Q: What does PBEsol ΔSCF on r2SCAN+rVV10 geometries give for a surface Hf atom (bonded to 7 O, and to O of the adsorbate; 2.3 Å below the adsorbate-free surface's top heavy atom) beside adsorbed atomic O on (-111) face of monoclinic-phase HfO2 hydroxylated to 2.3 terminal and 2.3 bridging OH nm⁻² with 2.3 coadsorbed H2O nm⁻² (coverage 0.76 per nm²) (remark: its lab check passed, but had no case like this; less sure for a transition metal in a compound)?
A: The ΔE_B(Hf 4f7/2) relative to the substrate line is 0.26 eV.